## HfWO5 (space group #38)
DFT-PBE results
remark: doubtful
density of states within about 0.2 eV of the Fermi level: 0.077 states/eV per atom

## Mg4WSiO8 (space group #156), lattice fixed to that of Mg4GeSiO8
DFT (r2SCAN) results
density of states within about 0.4 eV of the Fermi level: 0.397 states/eV per atom